Calculated properties

## SiCl2F2 adsorbed on Ru/Si-terminated CsCl-type RuSi(110) precovered with 12.3 F per nm², simulation cell of 0.97 nm² in the surface plane
rev-vdW-DF2 results
remark: this method missed its lab check on clean surfaces; the surface itself rearranges; the layer rearranges into a lower form than its reference; the layer has a lower arrangement that the search missed; may include a further rebuilding of the surface
adsorption energy (negative if bound): -0.46 eV
change in adsorption energy from the clean surface (positive if weaker): -0.12 eV

## HCHO(ads) on (CH3)3CN-precovered Mo(110) with a (CH3)3CN areal density of 2.9 × 10^14 cm⁻², simulation cell of 1.75 nm² in the surface plane
RPBE//rev-vdW-DF2 results
remark: the same calculation in rev-vdW-DF2 missed its lab check on clean surfaces
adsorption energy (negative if bound): -1.08 eV

## Ir(CH2CHCH2)(CO)3(ads) on NH-precovered Ir(111) with a NH areal density of 5.6 × 10^14 cm⁻², simulation cell of 1.61 nm² in the surface plane
RPBE//rev-vdW-DF2 results
remark: the same calculation in rev-vdW-DF2 missed its lab check on clean surfaces; a bond is so stretched that an adsorbate may be little more than its pieces; a ligand is bound by another atom than usual; the layer rearranges into a higher form than its reference, and a lower one may exist; an adsorbed state may be short-lived; the layer has a lower arrangement that the search missed; the search may have missed a lower arrangement of the layer
adsorption energy (negative if bound): -0.46 eV

## Pt(MeCp)Me3 adsorbed on a free monolayer of WSe2, non-dissociative adsorption, θ = 0.66 nm⁻²
ωB97M-V//r2SCAN+rVV10 results
remark: not checked against measurements
adsorption energy (negative if bound): -0.70 eV

## OH on the fluorinated (111) surface of bixbyite Y2O3 carrying 9.3 F atoms per nm², non-dissociative adsorption, θ = 0.52 nm⁻²
rev-vdW-DF2//r2SCAN+rVV10 results
remark: not checked against measurements; a self-trapped state could be lower; the gap nearly closes, so it's sensitive to the cell and method; one of several forms of this termination; a bond of the surface opens
adsorption energy (negative if bound): -1.83 eV

## Al(CH3)3(ads) on CH3-precovered Rh(211) with a CH3 areal density of 7.5 × 10^14 cm⁻², simulation cell of 1.07 nm² in the surface plane
r2SCAN+rVV10//rev-vdW-DF2 results
remark: the same calculation in rev-vdW-DF2 missed its lab check on clean surfaces; an adsorbed state may be short-lived; it may split as it lands; the slab's lower magnetic state isn't used
adsorption energy (negative if bound): -0.56 eV

## atomic I adsorbed on Si-terminated CoSi2(111) precovered with 0.7 iPr-dad per nm², 1.49 nm² cell, iPr-dad: 1,4-diisopropyl-1,4-diazabutadiene
r2SCAN+rVV10//rev-vdW-DF2 results
remark: the same calculation in rev-vdW-DF2 missed its lab check on clean surfaces
adsorption energy (negative if bound): -2.73 eV

## ethyl mercaptan adsorbed on a bare InAs(110) surface, non-dissociative adsorption, θ = 0.64 nm⁻²
r2SCAN+rVV10 results
remark: this method missed its lab check
adsorption energy (negative if bound): -0.98 eV

## Cu(iPr-amd) adsorbed on Al-terminated θ-CuAl2(001) precovered with 16.4 H per nm², 1.83 nm² cell, iPr-amd: N,N'-diisopropylacetamidinate
optB88-vdW//rev-vdW-DF2 results
remark: the same calculation in rev-vdW-DF2 missed its lab check on clean surfaces; the surface itself rearranges; the layer rearranges into a higher form than its reference, and a lower one may exist; may include a further rebuilding of the surface
adsorption energy (negative if bound): -4.34 eV
change in adsorption energy from the clean surface (positive if weaker): 0.10 eV

## SiF2 adsorbed on Mo/Si-terminated tetragonal MoSi2(110)
RPBE//rev-vdW-DF2 results
remark: the same calculation in rev-vdW-DF2 missed its lab check
adsorption energy (negative if bound): -1.68 eV
formation energy (against HF(g), SiH4(g) and H2(g)): -2.56 eV

## WO2Cl adsorbed on Si-terminated tetragonal WSi2(112) precovered with 12.9 O per nm², 1.24 nm² cell
rev-vdW-DF2 results
remark: this method missed its lab check on clean surfaces; the surface itself rearranges; the layer rearranges into a higher form than its reference, and a lower one may exist; may include a further rebuilding of the surface
adsorption energy (negative if bound): -3.29 eV
change in adsorption energy from the clean surface (positive if weaker): 1.51 eV

## AlCl3 adsorbed on Al-terminated Al3Ti(110) precovered with 15.0 F per nm², 1.4 nm² cell
rev-vdW-DF2 results
remark: this method missed its lab check on clean surfaces; the surface itself rearranges; the layer rearranges into a lower form than its reference; an adsorbed state may be short-lived; may include a further rebuilding of the surface
adsorption energy (negative if bound): -1.06 eV

## pyridine adsorbed on β-Si3N4(0001) with 6.0 Cl and 6.0 NH per nm², non-dissociative adsorption, θ = 0.67 nm⁻²
RPBE-D3//r2SCAN+rVV10 results
remark: not checked against measurements
adsorption energy (negative if bound): -0.33 eV

## Hf(NEtMe)4 adsorbed on bare GaN(10-10), non-dissociative adsorption, θ = 0.55 nm⁻²
r2SCAN+rVV10 in VASP results
remark: not checked against measurements; partly dissociated, with a bond stretched by over 18%
adsorption energy (negative if bound): -4.62 eV

## InMe3 adsorbed on Ge(110), with one H on each top Ge atom, coverage 0.74 per nm², intact
RPBE-D3//r2SCAN+rVV10 results
remark: not checked against measurements
adsorption energy (negative if bound): -0.45 eV

## CH3OH(ads) on CO-precovered Ru(0001) with a CO areal density of 9.8 × 10^14 cm⁻², simulation cell of 1.02 nm² in the surface plane
r2SCAN+rVV10//rev-vdW-DF2 results
remark: the same calculation in rev-vdW-DF2 missed its lab check on clean surfaces
adsorption energy (negative if bound): -1.21 eV
change in adsorption energy from the clean surface (positive if weaker): -0.30 eV

## SiMe3(NMe2) adsorbed on bare GaSb(110), non-dissociative adsorption, θ = 0.63 nm⁻²
r2SCAN+rVV10 results
remark: this method missed its lab check
adsorption energy (negative if bound): -1.02 eV

## B2H6 on the α-cristobalite SiO2(101) facet with 4.9 F atoms per nm², non-dissociative adsorption, θ = 0.61 nm⁻²
r2SCAN+rVV10 results
remark: not checked against measurements
adsorption energy (negative if bound): -0.25 eV

## Ti(NMe2)4 adsorbed on hydroxylated bixbyite In2O3(111), with 3.4 bridging OH per nm², non-dissociative adsorption, θ = 0.56 nm⁻²
ωB97M-V//r2SCAN+rVV10 results
remark: not checked against measurements; a bond of the surface opens
adsorption energy (negative if bound): -1.86 eV

## Ni(iPr-amd)2 adsorbed on Ni/Si-terminated NiSi(111) precovered with 3.9 I per nm², 1.54 nm² cell, iPr-amd: N,N'-diisopropylacetamidinate
r2SCAN+rVV10//rev-vdW-DF2 results
remark: the same calculation in rev-vdW-DF2 missed its lab check on clean surfaces
adsorption energy (negative if bound): -1.57 eV

## MeOH adsorbed on fluorinated anatase TiO2(001), with 4.7 terminal F per nm², coverage 0.78 per nm², intact
RPBE-D3//r2SCAN+rVV10 results
remark: not checked against measurements; the real surface's reconstruction is left out
adsorption energy (negative if bound): -0.85 eV

## Zr(NEtMe)4 adsorbed on bare Pd(111), coverage 0.61 per nm², intact
rev-vdW-DF2 results
remark: the same calculation in r2SCAN+rVV10 missed its lab check
adsorption energy (negative if bound): -3.12 eV

## SiH(NMe2)3 adsorbed on aminated monoclinic HfO2(001), with 3.8 bridging NH2 and 3.8 bridging OH per nm², non-dissociative adsorption, θ = 0.95 nm⁻²
ωB97M-V//r2SCAN+rVV10 results
remark: not checked against measurements; the surface is metastable, as it has a lower form
adsorption energy (negative if bound): -1.00 eV

## SiMe3(NHSiMe3) adsorbed on bare wurtzite ZnO(10-10), coverage 0.54 per nm², intact
RPBE-D3//r2SCAN+rVV10 results
remark: not checked against measurements; at best metastable, as a reacted form is lower in r2SCAN+rVV10
adsorption energy (negative if bound): -1.73 eV

## B2H6 on an unpassivated rutile SnO2(110) surface, non-dissociative adsorption, θ = 0.78 nm⁻²
RPBE-D3//r2SCAN+rVV10 results
remark: not checked against measurements; depends on the slab's thickness; at best metastable, as a reacted form is lower in r2SCAN+rVV10
adsorption energy (negative if bound): -0.58 eV

## AlH3(ads) on Ni2Al3(10-11) with Al termination
r2SCAN+rVV10//rev-vdW-DF2 results
remark: the same calculation in rev-vdW-DF2 missed its lab check
adsorption energy (negative if bound): -2.67 eV
formation energy (against Al(s) and H2(g)): -1.12 eV

## Ni(CO)4 adsorbed on the mixed aluminum/nickel-terminated (110) face of NiAl already covered with 4.3 CO species per square nanometer, simulation cell of 0.94 nm² in the surface plane
optB88-vdW//rev-vdW-DF2 results
remark: the same calculation in rev-vdW-DF2 missed its lab check on clean surfaces; an adsorbed state may be short-lived; it may split as it lands
adsorption energy (negative if bound): -1.39 eV
change in adsorption energy from the clean surface (positive if weaker): 0.27 eV

## NiCl2 adsorbate on the Si termination of NiSi2(111) with an existing N(CH3)2 adlayer (3.5 N(CH3)2 nm⁻²), simulation cell of 1.15 nm² in the surface plane
r2SCAN+rVV10//rev-vdW-DF2 results
remark: the same calculation in rev-vdW-DF2 missed its lab check on clean surfaces; it may split as it lands
adsorption energy (negative if bound): -2.36 eV
change in adsorption energy from the clean surface (positive if weaker): 0.40 eV

## Al(C2H5)3 adsorbed on the Al-terminated Al3Ta(110) surface pre-covered by 15.1 F nm⁻², simulation cell of 1.4 nm² in the surface plane
rev-vdW-DF2 results
remark: this method missed its lab check on clean surfaces; the surface itself rearranges; the layer has a lower arrangement that the search missed; the search may have missed a lower arrangement of the layer; may include a further rebuilding of the surface
adsorption energy (negative if bound): -1.01 eV

## RuCp2 adsorbed on bare W(110), coverage 0.88 per nm², intact
rev-vdW-DF2 results
remark: the same calculation in r2SCAN+rVV10 missed its lab check; partly dissociated, with a bond stretched by over 18%
adsorption energy (negative if bound): -3.69 eV

## WCl5 adsorbed on Si(110)-(1×1)-H with monolayer H termination of the top Si atoms, non-dissociative adsorption, θ = 0.80 nm⁻²
RPBE-D3//r2SCAN+rVV10 results
remark: not checked against measurements
adsorption energy (negative if bound): -0.48 eV

## I* on Si-terminated IrSi(011) (b < a < c) pre-covered with 7.6 Si nm⁻², simulation cell of 1.57 nm² in the surface plane
r2SCAN+rVV10//rev-vdW-DF2 results
remark: the same calculation in rev-vdW-DF2 missed its lab check on clean surfaces; the surface itself rearranges
adsorption energy (negative if bound): -2.69 eV
change in adsorption energy from the clean surface (positive if weaker): -0.01 eV